Simulation summary

PBE+D3 run on MgGeCS in Pmm2 finished: calculated band gap = 0.50 eV
PBEsol run on MnP-type nickel monogermanide (100) surface, t_film = 5.3 Å finished: mean distance to the nearest neighbour = 2.328 Å, distance between the film's outermost nuclei = 4.751 Å, shortest distance between two atoms = 2.294 Å
PBEsol run on Ga4Al4P5As3 in No. 8, Sn_P center (site 2 of 5), 1 out of 10 finished: substitution energy = 2.29 eV
MS2 run on MgZn5S3Se3 in No. 156, Al_Zn center (site 1 of 5), 1 out of 15 finished: calculated widest gap near the Fermi level = 1.808 eV, calculated gap between filled and empty levels = 0.000 eV
EAM (force field) run on alpha-titanium (10-10) surface, t_film = 7.6 Å finished: surface energy = 1.36 J/m² [experiment: Ti (P63/mmc): mean surface energy 1.7 J/m²]
PBEsol run on ScInN2 (11-20) surface in No. 166, t_film = 6.5 Å finished: mean distance to the nearest neighbour = 2.114 Å, distance between the film's outermost nuclei = 4.738 Å, shortest distance between two atoms = 2.059 Å
LDA run on AgCu2Sn (010) surface in No. 11, t_film = 4.3 Å finished: surface energy = 1.08 J/m²
PBEsol run on zirconium nitride fluoride (ZrNF) in No. 14, (001) facet, t_film = 5.3 Å finished: mean distance to the nearest neighbour = 2.006 Å, distance between the film's outermost nuclei = 4.649 Å, shortest distance between two atoms = 1.868 Å
LDA run on TiMoSi4 (110) surface in No. 22, t_film = 6.1 Å finished: work function = 4.52 eV
PBEsol run on Ti2Mo5 in C2/m finished: volume = 15.3 Å³ per atom
PBE run on GaSb in I-4m2 finished: volume = 30.0 Å³ per atom
PBE run on NiCu3 (110) surface in No. 47, t_film = 6.2 Å finished: surface energy = 1.44 J/m²